{"compound": "alpha-quartz SiO2", "space_group": "P3221", "system": "Hf on Si's site next to Hf on Si's site, charge +1, spin 1/2, about C1 symmetry, nucleus: Si with 4 O at 1.60 to 1.61 Å, 3.29 Å from the atom with the most spin", "method": "HSE06", "remark": "the isotropic part lacks core polarization", "²⁹Si a_iso [MHz]": 1.83, "anisotropic HF interaction constant b for ²⁹Si (defined by A∥ = a + 2b) [MHz]": -0.42}
{"compound": "cubic CdTe", "system": "Sn-on-Cd substitution (SnCd), charge +2, atom: Cd with 4 Te at 2.81 to 2.96 Å, 4.7 Å from the defect", "method": "HSE06 ΔSCF on r²SCAN geometries", "remark": "such values missed their lab check, which had only other elements", "Cd 3d core-level shift (CLS) referenced to the ideal bulk crystal [eV]": 0.59}
{"compound": "bixbyite In2O3", "space_group": "Ia-3, #206", "system": "Y-on-In substitution (YIn), on the In site with 6 O neighbours at a mean 2.19 Å, net spin 1 μB at charge +1 and 0 μB at charge 0", "method": "HSE06", "remark": "the host itself traps this carrier about as well", "(+1/0) donor level above the valence band [eV]": 0.17, "(+1/0) donor level below the conduction band [eV]": 2.44}
{"compound": "a-GaZnO (Ga:Zn = 5:1)", "system": "O atom (bonded to 3 Ga; 2.66 Å from the defect) at an O vacancy with one H 2.9 Å away (charge -1; as H on metal; the missing O was bonded to 3 Ga; the metals nearest to the vacant site are Ga at 1.6 Å, Ga at 1.6 Å, Ga at 2.1 Å, Ga at 3.4 Å and Ga at 3.4 Å)", "method": "HSE06 on r²SCAN geometries", "remark": "such values missed their lab check; a learned potential made the glass; metals trap two of the electrons", "¹⁷O NMR quadrupolar coupling parameter C_Q [MHz]": 4.72}
{"compound": "polar orthorhombic (Pca21) HfO2 with Lu on 6.25% of the cation sites and compensating vacancies on 1.56% of the O sites", "system": "(111) film at 0% biaxial strain, one quasi-random Hf30Lu2O63 cell, single domain, axis 1 the long one and 3 along the polarization as counted from fluorite", "method": "LDA", "remark": "not checked against measurements", "elastic stiffness coefficient c44 (Voigt notation) [GPa]": 90, "elastic stiffness coefficient c55 (Voigt notation) [GPa]": 91, "elastic stiffness coefficient c66 (Voigt notation) [GPa]": 129}
{"compound": "cubic Y2O3", "space_group": "Ia-3, #206", "system": "Al-on-Y substitution (AlY), charge +2, spin 1, on the Y site with 6 O at a mean 2.28 Å, about C2 symmetry, nucleus: Y with 6 O at 2.21 to 2.37 Å, 2.32 Å from the atom with the most spin, mean of 2 alike", "method": "r²SCAN on HSE06 geometries", "remark": "the isotropic part lacks core polarization", "⁸⁹Y Fermi contact coupling a_iso [MHz]": 2.93, "anisotropic ⁸⁹Y hyperfine parameter b (A∥ = a + 2b) [MHz]": -0.08}
{"compound": "VSi2", "space_group": "P6_222, #180", "system": "C interstitial (C_i), most stable site, C next to 4 Si and 4 V", "method": "r²SCAN", "closest C-Si contact [Å]": 1.93, "closest C-V contact [Å]": 2.47, "distance between the C atom and the closest Si site of the perfect lattice [Å]": 1.66}
{"compound": "SnF4(001) slab", "system": "top Sn atom (originally bonded to 6 F) carrying 2 PEt3, 1.65 nm² cell", "method": "r²SCAN+rVV10", "remark": "a state may be metastable", "Bader charge of the Sn atom [e]": 2.19, "summed ligand Bader charge [e]": 1.08, "outward shift of the Sn atom [Å]": 2.44, "minimum Sn-surface bond length [Å]": 2.12, "residual coordination number of the Sn atom to the surface": 2}
{"compound": "4H-SiC", "space_group": "P6_3mc, #186", "system": "O-Sc pair (OC–ScSi), 4H polytype, charge 0, spin 1/2, on the hexagonal site of C and the quasi-cubic site of Si, about C1 symmetry, nucleus: Si with 3 C at 1.86 to 1.87 Å, with the most spin", "method": "HSE06", "remark": "the isotropic part lacks core polarization", "²⁹Si HFC A_xx (principal value of smallest magnitude) [MHz]": -276, "middle principal silicon-29 HFC value by magnitude [MHz]": -278, "largest-magnitude principal value of the ²⁹Si hyperfine tensor [MHz]": -456}
{"compound": "C interstitial near the amorphous HfO2/amorphous In3GaZn2O8 interface", "system": "0.9 Å into the amorphous In3GaZn2O8 from interface 2, bonded to 3 O at charge +4, bonded to 1 In + 2 O at charge +2", "method": "HISS", "remark": "one site in one model; includes a wider rearrangement of the stack; not converged with the cell's size; its depth differs with its charge; the same calculation in HSE06 missed its lab check", "U_eff (q = +3) [eV]": -2.50}
{"compound": "polar orthorhombic (Pca21) HfO2 with In on 6.25% of the cation sites and compensating vacancies on 1.56% of the O sites", "system": "clamped to the polar phase's (111) plane at -2% biaxial strain, in its own lowest orientation, one quasi-random Hf30In2O63 cell", "method": "PBEsol", "remark": "not checked against measurements", "calculated bandgap energy (counting any defect levels) [eV]": 3.50}
{"compound": "CH3C(O)CHC(CH2)O adsorbed on Al/Cu-terminated θ-CuAl2(101)", "method": "rev-vdW-DF2", "remark": "this method missed its lab check", "formation energy w.r.t. CH4(g) + H2O(g) + H2(g) [eV]": 3.72}
{"compound": "short-circuited Pt(111)/wurtzite AlN(0001)/Pt(111) capacitor", "system": "8 cation planes thick, fcc Pt strained to fit the film, single domain, with 1/3 O added for each outermost cation at its top interface, polarized away from the top interface, at the interface that the polarization points toward", "method": "r²SCAN+rVV10", "remark": "not checked against measurements; an electrode reconstructed; an interface reacted", "interlayer spacing between the last cation layer of the film and the first electrode layer [Å]": 2.38, "buckling of the first electrode layer [Å]": 0.13, "net Bader charge on the half of the electrode adjacent to the interface [e/nm²]": -6.87, "⟨q_Bader⟩ of the film's outermost N atoms [e]": -2.36, "height of the film's outermost N atom relative to its last cation plane [Å]": -0.59}
{"compound": "interstitial O in amorphous In-Ga-Zn oxide (In:Ga:Zn = 2:1:2)", "system": "at a site where it rests at charge 0 as a peroxide ion, with O bonded to Ga at 1.88 Å, In at 2.24 Å, and O bonded to In at 2.19 Å, In at 2.24 Å, Fermi level at the conduction band minimum, against ½O2", "method": "r²SCAN", "remark": "a learned potential made the glass; not checked against measurements, and a related check on crystals missed; a single hole may be bound too weakly; one site in one model; includes a lasting rearrangement of the glass; a lower form of another sort isn't counted", "ΔE_f (charge -1) [eV]": 0.42}
{"compound": "amorphous multicomponent oxide with In, Ga and Zn cations in a mole ratio of 1:4:1", "system": "Zn atom (with a share of the trapped electrons; neighbours O at 1.96 and 2.06 Å; H at 2.23 Å; nearest metal Ga at 2.41 Å; 1.56 Å from the defect) at an O vacancy holding one H (charge -1; as H on metal; the missing O was bonded to 2 Ga and 1 Zn; nearest metals Zn at 1.6 Å, Ga at 1.7 Å, Ga at 1.9 Å, Ga at 3.2 Å and Ga at 3.2 Å)", "method": "LAK ΔSCF on r²SCAN geometries", "remark": "not checked against measurements; a learned potential made the glass; metals trap two of the electrons, and in HSE06 such forms are almost never as stable as charge +1; without the cell's charged background, about 0.2 eV higher per unit of positive charge", "core-electron binding energy shift ΔCEBE of Zn 2p from the Zn mean in the defect-free film [eV]": 0.38}
{"compound": "one W atom adsorbed on the Au(111) slab with an applied equibiaxial tensile strain of 3%", "method": "r²SCAN+rVV10", "remark": "this method missed its lab check on metal adatoms; one such structure, met by chance", "E_ads (free-atom reference) after it has entered or rearranged the surface [eV]": -5.158}